First-principles data

Sn2NaP2 [R-3m] / G₀W₀@r2SCAN / τ_e at 2 eV (G₀W₀): 9.3 fs / inelastic mean free path of electrons at 2 eV from one-shot GW: 4.4 nm / inelastic mean free path of electrons at 5 eV from one-shot GW: 1.6 nm / hot-hole lifetime at 2 eV (G0W0): 3.7 fs / G0W0 hole inelastic mean free path at 2 eV: 1.8 nm
pyrochlore In2Pt2O7 / r²SCAN / G: 110 GPa / Young's modulus E: 283 GPa
aluminium tantalate [C2/m] / r²SCAN / computed band gap: 4.64 eV
BiGa2P [I-42d] / r²SCAN / formation enthalpy: -0.21 eV atom⁻¹